First-principles data

## ZrO2:Ce (Pca2₁, Ce on 6.25% of cation sites), (001) thin film, in-plane biaxial strain -1%, one Zr30Ce2O64 quasirandom supercell, homogeneous ferroelectric switching along the polar/spacer layer-exchange path
HSE06 on r2SCAN+rVV10 geometries results
remark: not checked against measurements
polarization switching barrier: 31.5 meV per formula unit